According to HSE06, L12 VNi3 in Pm-3m has a calculated band gap Eg of 0.0 eV.

At the LDA level, Li2K4AsSb in Amm2 shows a calculated band gap Eg of 0.7 eV.